Compound  Symmetry  Case  Theory  Remark  Result  observed
rock salt LiF  -  V$_\text{Li}$[0] center, 32-atom cell  r²SCAN+rVV10  -  computed widest band gap in the vicinity of the Fermi level 10.22 eV; computed gap between the highest occupied and lowest unoccupied levels 0.000 eV  undoped LiF (rock salt, Fm-3m): band gap 13.7 eV (mostly low-temperature values)
InTaO$_{4}$  -  film, in (001) orientation,, about 8 Å thick  DFT-PBEsol  -  computed direct band gap 2.581 eV  -
rhombohedral ordered In$_{0.5}$Ga$_{0.5}$P$_{0.5}$As$_{0.5}$  R3m  Ga$_\text{In}$[0] center, 28-atom cell, from the pure elements  DFT-PBE  -  ΔE$_{f}$ -0.29 eV  -
(100)-oriented anatase-type SnO$_{2}$ surface  -  8.0 Å film  DFT (LDA)  -  electron affinity (EA) 5.58 eV  SnO2 (P42/mnm): electron affinity 4.8 eV
Zr2Fe  I4/mcm  (101) surface, 10.4 Å film  DFT-r2SCAN  -  mean nearest-neighbour distance 2.556 Å; slab thickness d between the centres of the outermost atoms 8.927 Å; minimum atomic pair distance r$_{min}$ 2.495 Å  -
RhCuAl4  I422  -  DFT-PBE  doubtful: it includes the strain energy of another functional's geometry  formation energy from the elements -0.41 eV/atom  -
InGa2Al3N6  Cm  neutral Al-on-Ga antisite (site 2 of 2), 36-atom cell  HSE06@PBE  -  computed widest band gap in the vicinity of the Fermi level 3.270 eV; computed gap between the highest occupied and lowest unoccupied levels 3.270 eV  -
hexagonal ordered Sn$_{0.5}$Si$_{0.5}$  P6$_{3}$mc  -  DFT-PBE  -  density 4.364 g/cc; mean nearest-neighbour distance 2.624 Å; a 4.277 Å; length of lattice vector c 7.050 Å; average distance between Si and its 4 nearest neighbours 2.627 Å; average distance between Sn and its 4 nearest neighbours 2.627 Å  -
trigonal ordered HfS$_{1.5}$Se$_{0.5}$  P3m1  S$_\text{Se}$[0] center, 24-atom cell, from the pure elements  DFT-PBE  doubtful: it includes the strain energy of another functional's geometry  ΔE$_{f}$ -0.45 eV  -
tetragonal TiRuO$_{4}$  P$\bar{4}$2$_{1}$m  -  MACE-MPA-0 (machine-learned potential)  -  G$_{Hill}$ 66.85 GPa; aggregate Young's modulus Y (VRH) 181.3 GPa; elastic stiffness coefficient c$_{11}$ 251.4 GPa; elastic stiffness coefficient c$_{12}$ 205.0 GPa; elastic stiffness coefficient c$_{13}$ 169.3 GPa; elastic stiffness coefficient c$_{33}$ 299.4 GPa  -
CoSe  P63/mmc  (10-10) surface, 12.3 Å film  DFT-PBEsol  -  mean nearest-neighbour distance 2.362 Å; slab thickness d between the centres of the outermost atoms 11.09 Å; minimum atomic pair distance r$_{min}$ 2.311 Å  -
orthorhombic TaTi$_{3}$Si$_{3}$Ge  Pmm2  -  DFT-r2SCAN  -  a 3.586 Å; cell parameter along the b axis 4.494 Å; length of lattice vector c 7.518 Å  -